With optB88-vdW//rev-vdW-DF2, we obtain for the reaction Ru(CH2CHCHCH2)(PhEt)* → Ru(CH2CHCHCH)(PhEt)* + H* on Ru(0001) (PhEt: ethylbenzene) (remark: the same calculation in rev-vdW-DF2 missed its lab check; a bond is so stretched that an adsorbate may be little more than its pieces) a barrier height from the adsorbed reactant to the transition state of 0.56 eV. With rev-vdW-DF2, we obtain for HCHO* → CH<sub>2</sub>* + O* on Mo(110) precovered with 3.6 PF<sub>3</sub>/nm² (1.12 nm² cell) (remark: this method missed its lab check on clean surfaces' barriers) a barrier height from the adsorbed reactant to the transition state of 0.46 eV, a reverse reaction barrier with respect to separately adsorbed products of 2.01 eV and a ΔΔE_TS (covered − clean, each vs. gas phase) of -0.02 eV. Calculations on the dissociation of adsorbed H<sub>2</sub>O<sub>2</sub> into adsorbed OOH and H on Ir(111) with 1.9 preadsorbed Cp ligands per nm² (1.61 nm² cell) with RPBE//rev-vdW-DF2 (remark: the layer has a lower arrangement that the search missed; the reactant is unbound in this method, so this means little) yield a barrier height from the adsorbed reactant to the transition state of 0.37 eV. With r²SCAN+rVV10//rev-vdW-DF2, we obtain for the reaction Al(N(CH3)2)2Cl* → Al(N(CH3)2)Cl* + N(CH3)2* on Al/Ru-terminated RuAl(110) (remark: the same calculation in rev-vdW-DF2 missed its lab check; the slab's lower magnetic state isn't used) a barrier height from the adsorbed reactant to the transition state of 0.66 eV and a TS energy vs. gas-phase reactant of -2.67 eV. With r²SCAN+rVV10//rev-vdW-DF2, we obtain for cyclo[CH<sub>2</sub>CH<sub>2</sub>CH<sub>2</sub>CH<sub>2</sub>CH<sub>2</sub>CH<sub>2</sub>CH<sub>2</sub>CH]* → cyclo[CH<sub>2</sub>CH<sub>2</sub>CH<sub>2</sub>CH<sub>2</sub>CH<sub>2</sub>CH<sub>2</sub>CHCH]* + H* on Rh(100) (remark: the same calculation in rev-vdW-DF2 missed its lab check) a barrier height from the adsorbed reactant to the transition state of 0.20 eV.